Simulation summary

Compound, Space group, Case, Method, Result
Mn2CaN2, P-3m1, -, r2SCAN, mean atomic volume 12.6 Å3/atom
CuCrB, Cmcm, -, "r2SCAN, harmonic", "minimum optical phonon frequency at q = 0 (r2SCAN, imaginary given as negative) 164 1/cm; highest Γ-point phonon frequency without LO-TO splitting (r2SCAN) 840 1/cm; lowest r2SCAN vibrational frequency among modes that double the unit cell (negative for an imaginary mode) 87 1/cm; frequency of the leading phonon instability in r²SCAN (negative, 0 if no mode is unstable) 0 1/cm; highest phonon frequency calculated with r2SCAN 848 1/cm; average phonon frequency ⟨ω⟩ calculated with r2SCAN 355 1/cm"
InRbTe2, I4/mcm, temperature: 300, "Boltzmann equation in PET-MAD, on a structure that the potential relaxed and DFT didn't", "mean lattice thermal conductivity κL at 300 K (BTE, machine learning potential) 1.18 W/(m K); lattice contribution to the thermal conductivity at 300 K, maximum over all directions (Boltzmann transport, machine-learnt potential) 2.08 W/(m K); lattice contribution to the thermal conductivity at 300 K, minimized over direction (Boltzmann equation, ML interatomic potential) 0.73 W/(m K); lattice thermal conductivity anisotropy ratio κ_max/κ_min at 300 K (BTE, machine-learned potential) 2.84; average lattice thermal conductivity without isotope scattering at 300 K from the Boltzmann transport equation with a machine-learned interatomic potential 1.19 W/(m K); mean relative phonon linewidth at 300 K (BTE, machine-learning potential) 2.6 %"
NbPd, P4/mmm, -, r2SCAN, enthalpy of formation -0.30 eV atom⁻¹
B2 TlMg, -, -, "r2SCAN+rVV10, from the optical spectrum", plasma frequency ωp of the free electrons 9.56 eV
AlHf3N, Cmcm, -, r2SCAN+rVV10, magnetic moment 0.00 μB/atom
VHgAsO6, P3, ISPIN = 1, r2SCAN+rVV10, calculated min. direct gap 1.67 eV
PdHgCl6, P-31c, -, r2SCAN+rVV10, main component Vzz of the chlorine EFG tensor 27.35 10²¹ V/m²; chlorine quadrupole asymmetry parameter 0.51; ν_NQR(³⁵Cl) 28.17 MHz; ³⁵Cl quadrupolar coupling constant CQ 54.03 MHz
Cu2LuSi2, I4/mmm, -, r2SCAN, "intraband plasma energy at the r2SCAN level 4.85 eV; 300 K resistivity of 8-nm-wide square nanowires calculated with the r²SCAN functional 33.6 μΩ·cm; r2SCAN electron-phonon resistivity at 77 K in the Ziman approximation 1.40 μΩ·cm; temperature coefficient of resistivity (TCR) due to electron-phonon scattering at 300 K, calculated with r2SCAN 0.384 % per K; τ_Drude (300 K, r2SCAN) 20.8 fs; resistivity anisotropy ρ_max/ρ_min (r2SCAN) 1.18"
sodium metagallate (NaGaO2), Pna2_1, -, r2SCAN, electron band mass 0.38 m_e
Sn2CuNa3S6, P6_3, -, r2SCAN, density ρ 3.71 g/cc; energy relative to competing phases 50 meV atom⁻¹; cohesive energy Ec 3.45 eV atom⁻¹
Hg4LaCa, P6/mmm, -, PBEsol, enthalpy of formation -0.57 eV atom⁻¹
Ac2PBr, R-3m, -, r2SCAN, calculated band-gap energy 0.00 eV
Hg2BaF6, I4/mmm, -, r2SCAN, density ρ 7.57 g/cc; energy relative to competing phases 41 meV atom⁻¹; cohesive energy Ec 3.34 eV atom⁻¹
OsLuB4, Cmmm, -, LDA, TDDFT absorption depth at 30.4 nm 12.5 nm; TDDFT absorption depth at 58.4 nm 8.1 nm; TD-DFT reflectivity R at λ = 30.4 nm 3.01 %; TD-DFT reflectivity R at λ = 58.4 nm 24.9 %
argentic oxide (AgO), P4/mbm, -, "r2SCAN, for the best-conducting or the mean polarisation", lowest plasmon energy (best-conducting or mean polarization) 1.77 eV